DFT results

a collision-limit estimate on PBE0-D3(BJ) with Lindemann falloff predicts that the gas-phase reaction Al(CH3)ClI → Al(CH3)Cl + I (remark: not checked against measurements) has a log10 of the upper limit to the rate constant in s⁻¹ at 300 °C in 100 Pa of N$_2$ of -14.8.

a collision-limit estimate on ωB97M-V//PBE0-D3(BJ) with Lindemann falloff predicts that the gas-phase reaction Ir(CH2CHCHCH2)Cp → Ir(CH2CHCHCH2) + Cp (remark: not checked against measurements) has a log10 of the upper limit to the rate constant in s⁻¹ at 300 °C in 100 Pa of N$_2$ of -27.3.

a collision-limit estimate on CCSD(T)//PBE0-D3(BJ) with Lindemann falloff predicts that the gas-phase reaction BHBr2 → BHBr + Br (remark: not checked against measurements) has a log10 of the upper limit to the rate constant in s⁻¹ at 300 °C in 100 Pa of N$_2$ of -26.2.

a collision-limit estimate on ωB97M(2)//PBE0-D3(BJ) with Lindemann falloff predicts that the gas-phase reaction cyclo[C(C(CH2)(CH3))CHCHC(CH3)CHCH] → cyclo[C(C(CH2)(CH3))CHCHC(CH2)CHCH] + H (remark: not checked against measurements) has a log10 of the upper limit to the rate constant in s⁻¹ at 300 °C in 100 Pa of N$_2$ of -18.1.

a collision-limit estimate on r²SCAN-D4//PBE0-D3(BJ) with Lindemann falloff predicts that the gas-phase reaction Al(N(CH3)2)Br2 → AlBr2 + N(CH3)2 (remark: not checked against measurements) has a log10 of the upper limit to the rate constant in s⁻¹ at 300 °C in 100 Pa of N$_2$ of -12.2.

a collision-limit estimate on r²SCAN-D4//PBE0-D3(BJ) with Lindemann falloff predicts that the gas-phase reaction SiCl3CH3 → SiCl2CH3 + Cl (remark: not checked against measurements) has a log10 of the upper limit to the rate constant in s⁻¹ at 300 °C in 100 Pa of N$_2$ of -23.8.

a collision-limit estimate on ωB97M-V//PBE0-D3(BJ) with Lindemann falloff predicts that the gas-phase reaction H2O → OH + H (remark: not checked against measurements) has a log10 of the upper limit to the rate constant in s⁻¹ at 300 °C in 100 Pa of N$_2$ of -36.0.

a collision-limit estimate on ωB97M-V//PBE0-D3(BJ) with Lindemann falloff predicts that the gas-phase reaction TaI4 → TaI3 + I (remark: not checked against measurements) has a log10 of the upper limit to the rate constant in s⁻¹ at 300 °C in 100 Pa of N$_2$ of -9.5.

a collision-limit estimate on ωB97M(2)//PBE0-D3(BJ) with Lindemann falloff gives the gas-phase reaction CH2NH → CH2N + H (remark: not checked against measurements) a log10 of the upper limit to the rate constant in s⁻¹ at 300 °C in 100 Pa of N$_2$ of -20.6.

a collision-limit estimate on CCSD(T)//PBE0-D3(BJ) with Lindemann falloff gives the gas-phase reaction Al(C2H5)2(dmap) → Al(CH3NCH2CH(CH3)O)(C2H5)2 + CH3 (dmap: 1-dimethylamino-2-propoxide) (remark: not checked against measurements) a log10 of the upper limit to the rate constant in s⁻¹ at 300 °C in 100 Pa of N$_2$ of -10.0.

a collision-limit estimate on ωB97M(2)//PBE0-D3(BJ) with Lindemann falloff predicts that the gas-phase reaction HfCp2Cl2 → HfCpCl2 + Cp (remark: not checked against measurements) has a log10 of the upper limit to the rate constant in s⁻¹ at 300 °C in 100 Pa of N$_2$ of -15.8.

a collision-limit estimate on ωB97M(2)//PBE0-D3(BJ) with Lindemann falloff predicts that the gas-phase reaction AlH2(CH3) → AlH2 + CH3 (remark: not checked against measurements) has a log10 of the upper limit to the rate constant in s⁻¹ at 300 °C in 100 Pa of N$_2$ of -15.2.

transition-state theory on ωB97M(2)//PBE0-D3(BJ) with Lindemann falloff predicts that the gas-phase reaction Pt(CH2CHCH2)2 → PtH(CH2CHCH2) + CH2CCH2 (remark: the same calculation in ωB97M-V missed its lab check on main-group rates; the saddle lies below the separated products; a bond opens before this saddle, over an unknown barrier) has a log10 of the upper limit to the rate constant in s⁻¹ at 300 °C in 100 Pa of N$_2$ of -6.2.

a collision-limit estimate on ωB97M-V//PBE0-D3(BJ) with Lindemann falloff gives the gas-phase reaction CH2CHCHO → CH2CHCO + H (remark: not checked against measurements) a log10 of the upper limit to the rate constant in s⁻¹ at 300 °C in 100 Pa of N$_2$ of -16.5.

a collision-limit estimate on ωB97M-V//PBE0-D3(BJ) with Lindemann falloff gives the gas-phase reaction Cu(P(CH3)3)(acac) → Cu(acac) + P(CH3)3 (acac: acetylacetonate) (remark: not checked against measurements) a log10 of the upper limit to the rate constant in s⁻¹ at 300 °C in 100 Pa of N$_2$ of 2.6.

a collision-limit estimate on ωB97M(2)//PBE0-D3(BJ) with Lindemann falloff predicts that the gas-phase reaction PtF3 → PtF2 + F (remark: not checked against measurements; spin-orbit coupling is treated only roughly) has a log10 of the upper limit to the rate constant in s⁻¹ at 300 °C in 100 Pa of N$_2$ of -8.0.

a collision-limit estimate on ωB97M-V//PBE0-D3(BJ) with Lindemann falloff gives the gas-phase reaction HMe-amd → CH3NHC(CH3)N + CH3 (HMe-amd: N,N'-dimethylacetamidine) (remark: not checked against measurements) a log10 of the upper limit to the rate constant in s⁻¹ at 300 °C in 100 Pa of N$_2$ of -10.5.

a collision-limit estimate on PBE0-D3(BJ) with Lindemann falloff predicts that the gas-phase reaction Al(CH3CH(CH2)CH3)2F → Al(CH3CH(CH2)CH3)2 + F (remark: not checked against measurements) has a log10 of the upper limit to the rate constant in s⁻¹ at 300 °C in 100 Pa of N$_2$ of -41.0.

a collision-limit estimate on CCSD(T)//PBE0-D3(BJ) with Lindemann falloff gives the gas-phase reaction Al(dmap)(CH3)2 → Al(dmap)(CH3) + CH3 (dmap: 1-dimethylamino-2-propoxide) (remark: not checked against measurements) a log10 of the upper limit to the rate constant in s⁻¹ at 300 °C in 100 Pa of N$_2$ of -14.5.

a collision-limit estimate on r²SCAN-D4//PBE0-D3(BJ) with Lindemann falloff gives the gas-phase reaction PtCl2 → PtCl + Cl (remark: not checked against measurements; spin-orbit coupling is treated only roughly; the program warned about an electronic state) a log10 of the upper limit to the rate constant in s⁻¹ at 300 °C in 100 Pa of N$_2$ of -23.2.

a collision-limit estimate on r²SCAN-D4//PBE0-D3(BJ) with Lindemann falloff gives the gas-phase reaction Co(iPr-dad)2 → Co(CH3CH(CH3)NCHCHNCHCH3)(iPr-dad) + CH3 (iPr-dad: 1,4-diisopropyl-1,4-diazabutadiene) (remark: not checked against measurements) a log10 of the upper limit to the rate constant in s⁻¹ at 300 °C in 100 Pa of N$_2$ of 1.6.

a collision-limit estimate on ωB97M(2)//PBE0-D3(BJ) with Lindemann falloff predicts that the gas-phase reaction MoOF4 → MoF4 + O (remark: not checked against measurements) has a log10 of the upper limit to the rate constant in s⁻¹ at 300 °C in 100 Pa of N$_2$ of -35.6.

a collision-limit estimate on ωB97M-V//PBE0-D3(BJ) with Lindemann falloff predicts that the gas-phase reaction AlCl → Al + Cl (remark: not checked against measurements) has a log10 of the upper limit to the rate constant in s⁻¹ at 300 °C in 100 Pa of N$_2$ of -39.8.

a collision-limit estimate on CCSD(T)//PBE0-D3(BJ) with Lindemann falloff predicts that the gas-phase reaction CH2CHOH → CH2CHO + H (remark: not checked against measurements) has a log10 of the upper limit to the rate constant in s⁻¹ at 300 °C in 100 Pa of N$_2$ of -16.3.

a collision-limit estimate on CCSD(T)//PBE0-D3(BJ) with Lindemann falloff predicts that the gas-phase reaction Rh2Cl2(PF3)4 → Rh2Cl2(PF3)3 + PF3 (remark: not checked against measurements) has a log10 of the upper limit to the rate constant in s⁻¹ at 300 °C in 100 Pa of N$_2$ of -0.6.

a collision-limit estimate on PBE0-D3(BJ) with Lindemann falloff gives the gas-phase reaction ZrBr3 → ZrBr2 + Br (remark: not checked against measurements; a ground state's spin is unsure) a log10 of the upper limit to the rate constant in s⁻¹ at 300 °C in 100 Pa of N$_2$ of -25.8.

transition-state theory on ωB97M-V//PBE0-D3(BJ) with Lindemann falloff gives the gas-phase reaction Al(MeCp)Cl2 → AlHCl2 + cyclo[C(CH2)CHCHCHCH] (remark: this method missed its lab check on main-group rates; a bond opens before this saddle, over an unknown barrier) a log10 of the upper limit to the rate constant in s⁻¹ at 300 °C in 100 Pa of N$_2$ of -7.4.

a collision-limit estimate on CCSD(T)//PBE0-D3(BJ) with Lindemann falloff gives the gas-phase reaction Al(hfac)(CH3)2 → Al(hfac)(CH3) + CH3 (hfac: hexafluoroacetylacetonate) (remark: not checked against measurements) a log10 of the upper limit to the rate constant in s⁻¹ at 300 °C in 100 Pa of N$_2$ of -4.5.

a collision-limit estimate on ωB97M-V//PBE0-D3(BJ) with Lindemann falloff gives the gas-phase reaction CHICO → CHCO + I (remark: not checked against measurements) a log10 of the upper limit to the rate constant in s⁻¹ at 300 °C in 100 Pa of N$_2$ of -7.1.

a collision-limit estimate on ωB97M-V//PBE0-D3(BJ) with Lindemann falloff predicts that the gas-phase reaction Ti(N(CH3)2)3Cp → Ti(N(CH3)2)2Cp + N(CH3)2 (remark: not checked against measurements; unsure, as CCSD(T) disagrees) has a log10 of the upper limit to the rate constant in s⁻¹ at 300 °C in 100 Pa of N$_2$ of -2.9.

a collision-limit estimate on PBE0-D3(BJ) with Lindemann falloff predicts that the gas-phase reaction CHCOH → CHCO + H (remark: not checked against measurements) has a log10 of the upper limit to the rate constant in s⁻¹ at 300 °C in 100 Pa of N$_2$ of -12.0.

a collision-limit estimate on ωB97M-V//PBE0-D3(BJ) with Lindemann falloff predicts that the gas-phase reaction CHCCHCHCHO → CHCHCCH + HCO (remark: not checked against measurements) has a log10 of the upper limit to the rate constant in s⁻¹ at 300 °C in 100 Pa of N$_2$ of -18.1.